DFT results

amorphous In-Ga-Zn oxide (In:Ga:Zn = 1:3:2), Ga atom (bonded to 4 O; 2.38 Å from the defect) at an O vacancy (charge +2; the missing O was bonded to 2 In and 1 Ga; nearest metals Ga at 2.0 Å, Ga at 2.4 Å, In at 2.4 Å, In at 3.0 Å and Ga at 3.0 Å) | HSE06 on r2SCAN geometries (remark: such values missed their lab check; a learned potential made the glass; includes a lasting rearrangement of the glass) | ⁷¹Ga quadrupole coupling C_Q (eQV_zz/h): 21.5 MHz
IGZO (P2/m), pair made of Sn replacing In and the Ga vacancy (Sn_In–V_Ga), Ga and Zn ordered in rows, charge -1, spin 1/2, on the In site with 6 O at a mean 2.19 Å, about C1 symmetry, nucleus: Zn with 4 O at 1.94 to 2.00 Å, 1.97 Å from the atom with the most spin | DD-PBE0 on HSE06 geometries | atomic spin population (Voronoi partitioning): 0.007 electrons
a-SiO2 with a surface OH coverage of 4.1 per nm², reaction O-H* + RuO4 → O-RuO3(OH)* at a full inhibitor layer of pivalic acid (bound by tBuCOOH + OH* → C5H9O2* + H2O; 2.8 per nm²), in-plane cell area 1.45 nm², pressure of the gas 10 Pa | transition-state theory on HSE06-D3(BJ)//r2SCAN+rVV10 (remark: not checked against measurements; its electronic state is in doubt; one patch of a glass that a learned potential made; the product can fall back, so it assumes a further step that takes 1 s; the slab has a lower form; with estimated vibrations) | log10 of the site-normalized net reaction rate in s⁻¹ at 150 °C, with competing channels neglected: -22.6 | log10 of the site-normalized net reaction rate in s⁻¹ at 250 °C, with competing channels neglected: -20.6 | log10 of the site-normalized net reaction rate in s⁻¹ at 350 °C, with competing channels neglected: -19.2
initially bare Ge(100), with buckled dimers (p(2×2)), after adsorbing 7.8 Br per nm², removal of one surface atom as GeBr4(g), 1.28 nm² cell | rev-vdW-DF2//r2SCAN+rVV10 (remark: not checked against measurements; a rebuilt layer, which a real surface needn't reach; an upper bound) | removal energy at the easiest site found, with any ligands taken from the surface: 2.46 eV
the aqueous cleavage of the Si-Ge bond of SiH2(OH)-Ge(GeH3)3 (a cluster model of SiGe) by OH⁻, 3 further explicit waters, etchant at 1 mol/L, associative path | LC-ωPBE-D3(BJ)/SMD//B3LYP-D4 (remark: this method missed its lab check) | Gibbs free energy of the product complex relative to the separated reactants at 25 °C: -69.1 kJ/mol
indium phosphide (F-43m), hydrostatic tensile loading | r²SCAN | d(In–P) of the most stretched bond at mean linear strain ε = 10%: 2.813 Å | d(In–P) of the most stretched bond at mean linear strain ε = 12%: 2.864 Å | d(In–P) of the most stretched bond at mean linear strain ε = 14%: 2.916 Å | d(In–P) of the most stretched bond at mean linear strain ε = 16%: 2.967 Å | d(In–P) of the most stretched bond at mean linear strain ε = 18%: 3.018 Å
ring opening of cyclic C6* to a C6* chain on the Ru(10-15) surface, chain-C6: a chain of bare carbon atoms, ring-C6: a ring of bare carbon atoms | harmonic transition-state theory on optB88-vdW//rev-vdW-DF2 (remark: the same calculation in rev-vdW-DF2 missed its lab check on barriers) | log10 kf(200 °C) in s⁻¹: 9.4 | log10 kf(300 °C) in s⁻¹: 10.1 | log10 kf(400 °C) in s⁻¹: 10.6 | log10(k_−1/s⁻¹), reverse step, T = 300 °C: -3.4
SiH3N(CH3)2 adsorbed on Ni-terminated δ-Ni2Si(100) (axes b < a < c) | r2SCAN+rVV10//rev-vdW-DF2 (remark: the same calculation in rev-vdW-DF2 missed its lab check on binding energies; some starts fell apart, so it may be short-lived) | harmonic Gibbs free energy of adsorption at 10 Pa and 200 °C: -1.11 eV | harmonic Gibbs free energy of adsorption at 10 Pa and 300 °C: -0.81 eV | harmonic Gibbs free energy of adsorption at 10 Pa and 400 °C: -0.52 eV